Y2ScCu3 in P4/mmm, (101) facet, 12.7 Å thick film / r²SCAN / surface energy: 1.5 J/m²